{"formula": "rhombohedral CaScS2", "sg": "R-3m", "case": "Cd_Ca, 1 out of 7", "xc": "LDA", "remark": "doubtful: it includes the strain energy of another functional's geometry", "substitution energy E_sub [eV]": 3.9}
{"formula": "monoclinic ordered Sc0.875Al0.125N", "sg": "P2/m", "case": "V_Sc^{×} (site 3 of 5), supercell of 32 atoms", "xc": "r²SCAN", "remark": "doubtful: the moment doesn't fit the electron count, so bands are partly filled on this k-mesh", "M_tot per cell [μB]": 2.521, "highest spin moment of any atom [μB]": 0.378}
{"formula": "trigonal PoBiBr", "sg": "P3m1", "case": "ultrathin sheet, number of layers: 1", "xc": "MS0", "remark": "doubtful", "valence band maximum below the vacuum level [eV]": 5.3}
{"formula": "Mo2SeTe3", "sg": "Pm", "xc": "r²SCAN+rVV10+SOC", "D(E) averaged from about 0.2 eV below to about 0.2 eV above EF [states/eV per atom]": 0.246}
{"formula": "rhombohedral Hf3Zr3TiN8", "sg": "R-3m", "case": "V_N^{×} (6-fold site), 60-atom supercell, referenced to the pure elements", "xc": "HSE06", "remark": "doubtful: it includes the strain energy of another functional's geometry", "E_form [eV]": 4.1}
{"formula": "triclinic Ca3Mg7In4", "sg": "P-1", "case": "H_i^{×}, supercell of 28 atoms", "xc": "r²SCAN", "D(E) averaged from about 0.4 eV below to about 0.4 eV above EF [states/eV per atom]": 0.411}
{"formula": "tetragonal MnPtNi2N", "sg": "P4/mmm", "case": "vanadium incorporated on the Mn sublattice, 1 out of 8", "xc": "PBEsol", "remark": "doubtful: it relaxed to a cell whose proportions differ from the given one's by over 8%", "substitution energy E_sub [eV]": -1.2}
{"formula": "HfZr2TaN4", "sg": "P3m1", "case": "neutral Ta vacancy, 32-atom cell", "xc": "PBEsol", "D(E) averaged from about 0.4 eV below to about 0.4 eV above EF [states/eV per atom]": 0.303}
{"formula": "tetragonal Ba2Ga7Sn", "sg": "P-4m2", "xc": "r²SCAN", "cell length a [angstrom]": 4.676, "unit cell dimension c [angstrom]": 10.77}
{"formula": "tetragonal YScN2", "sg": "I41/amd", "case": "(0 0 1) face, 11.6 Å thick", "xc": "HISS", "remark": "doubtful: it includes the strain energy of another functional's geometry", "surface energy per unit area [J/m²]": 1.2}
{"formula": "monoclinic BaP2O4H4", "sg": "P2/c", "xc": "r²SCAN+D3(BJ)", "cell length a [angstrom]": 8.071, "unit-cell edge length b [angstrom]": 6.117, "unit cell dimension c [angstrom]": 6.257}
{"formula": "monoclinic Mn2VPO7", "sg": "Cm", "case": "Li_i^{×}, supercell of 33 atoms", "xc": "r²SCAN", "M_tot per cell [μB]": 31, "highest spin moment of any atom [μB]": 4.249}
{"formula": "tetragonal Sr3Co2O4Cl2", "sg": "I4/mmm", "case": "(1 0 1) face, 11.4 Å thick", "xc": "PBEsol", "WF [eV]": 3.9}
{"formula": "rhombohedral Y2Pt6P", "sg": "R-3m", "case": "(0001) face, 11.3 Å thick", "xc": "HISS", "theoretical band gap [eV]": 0.0}
{"formula": "monoclinic CdSnGe2O6", "sg": "C2/c", "case": "(0 0 1) face, 7.9 Å thick", "xc": "r²SCAN", "remark": "doubtful: it includes the strain energy of another functional's geometry", "surface energy per unit area [J/m²]": 0.9}
{"formula": "BaAuIn2Ge", "sg": "I4mm", "case": "(100) surface, 7.0 Å film", "xc": "HSE06", "WF [eV]": 3.7}
{"formula": "trigonal Zn4S2SeTe", "sg": "P3m1", "case": "Se_S^{×} (site 2 of 4), 48-atom supercell, referenced to the pure elements", "xc": "SevenNet-l3i5 (machine-learned potential)", "E_form [eV]": 0.1}
{"formula": "tetragonal NbRuNiAl", "sg": "I-4m2", "case": "Ru_Nb^{×}, 32-atom supercell, referenced to the pure elements", "xc": "PET-OMat-S (machine-learned potential)", "E_form [eV]": 0.6}
{"formula": "cubic YRhPdIn", "sg": "F-43m", "xc": "LDA", "D(E) averaged from about 0.2 eV below to about 0.2 eV above EF [states/eV per atom]": 0.680, "mean Fermi speed [10⁵ m/s]": 4.815}
{"formula": "Sr2SeBr2", "case": "S_Br in a sheet, 1 out of 14", "xc": "HSE06", "remark": "doubtful", "theoretical widest DOS gap near the Fermi level EF [eV]": 2.911, "highest spin moment of any atom [μB]": 0.754}
{"formula": "Te4O9", "sg": "R-3", "case": "Fe substituting for Te (6-fold site), 1 in 8", "xc": "PBEsol+U+SOC", "remark": "doubtful: the moment doesn't fit the electron count, so bands are partly filled on this k-mesh", "M_tot per cell [μB]": 3.225, "highest spin moment of any atom [μB]": 3.052, "largest single-atom μ_orb (magnitude) [μB]": 0.010}
{"formula": "TiAuAl", "case": "(11-20) thin film, approximately 11 Å thick", "xc": "rev-vdW-DF2", "WF [eV]": 4.7}
{"formula": "tetragonal Rb2NiH4", "sg": "I4/mmm", "case": "(1 0 0) face, 8.8 Å thick", "xc": "GAM", "valence band maximum below the vacuum level [eV]": 3.2}
{"formula": "ScPd4Ga2Al", "sg": "R-3m", "case": "(10-10) surface, 3.8 Å film", "xc": "r²SCAN", "surface energy per unit area [J/m²]": 1.4}
{"formula": "211 MAX phase V2AlC", "case": "S_C, 1 out of 8", "xc": "LDA", "remark": "doubtful: it includes the strain energy of another functional's geometry", "substitution energy E_sub [eV]": 1.0}
{"formula": "tetragonal TaAu2Cu", "sg": "P4/mmm", "case": "Au_Ta^{×}, supercell of 32 atoms", "xc": "r²SCAN", "D(E) averaged from about 0.4 eV below to about 0.4 eV above EF [states/eV per atom]": 0.519}
{"formula": "tetragonal Ta2Si", "sg": "I4/mcm", "case": "Rh_Si, 1 out of 8", "xc": "r²SCAN", "cell length a [angstrom]": 6.206, "unit cell dimension c [angstrom]": 5.037, "mean dopant-site bond length (CN = 10) [angstrom]": 2.625, "ΔV/V (per-atom volumes) [%]": 1.001}
{"formula": "hexagonal IrCo6Pt", "sg": "P-6m2", "case": "N_i^{×}, supercell of 24 atoms", "xc": "r²SCAN", "displacement d_max of the most displaced host atom [angstrom]": 0.120}
{"formula": "TaCo5", "sg": "Cmmm", "case": "(100) surface, 3.6 Å film", "xc": "r²SCAN+rVV10", "remark": "doubtful", "degree of spin polarisation around EF [%]": -26.94}
{"formula": "SrHg3", "sg": "P63/mmc", "case": "Ba substituting for Sr, 1 in 6", "xc": "LDA", "D(E) averaged from about 0.4 eV below to about 0.4 eV above EF [states/eV per atom]": 0.452}
{"formula": "tetragonal Pt5GaP", "sg": "P4/mmm", "case": "V_Ga^{×}, supercell of 28 atoms", "xc": "PBEsol", "D(E) averaged from about 0.4 eV below to about 0.4 eV above EF [states/eV per atom]": 0.423}
{"formula": "CoPtCu4", "sg": "P-3m1", "xc": "PBEsol", "C13 [GPa]": 116.9, "C33 [GPa]": 315.5, "C44 [GPa]": 59.57, "highest spin moment of any atom [μB]": 1.595, "Poisson's ratio (Voigt–Reuss–Hill average)": 0.323, "polycrystalline longitudinal sound velocity [km s⁻¹]": 5.080}